crystal; space group; system; theory; remark; result; measured
tau-MnAl; P4/mmm, No. 123; -; LDA; doubtful: it relaxed to a cell whose proportions differ from the given one's by over 8%; "density of states within about 0.2 eV of the Fermi level 0.626 states/eV per atom; mean Fermi velocity 4.217 10⁵ m/s; spin polarisation near the Fermi level -40.06 %; largest spin moment on one atom 1.982 μB"; MnAl (τ, P4/mmm): ordered moment 1.94 μB (for Mn)
Sc3Pd2Pt; P4/mmm, No. 123; -; r2SCAN+rVV10; -; density of states within about 0.2 eV of the Fermi level 0.553 states/eV per atom; -
AgSbSn; Amm2, No. 38; -; HSE; -; "density of states within about 0.2 eV of the Fermi level 0.288 states/eV per atom; mean Fermi velocity 11.31 10⁵ m/s"; -
FeRhCoSi; F-43m; +2% uniaxial strain along [001]; r²SCAN; -; "density of states within about 0.2 eV of the Fermi level 0.614 states/eV per atom; mean Fermi velocity 3.712 10⁵ m/s; spin polarisation near the Fermi level -49.08 %; largest spin moment on one atom 3.263 μB; energy relative to the unstrained cell 1.592 meV/atom; uniaxial stress, positive in tension 2.294 GPa"; -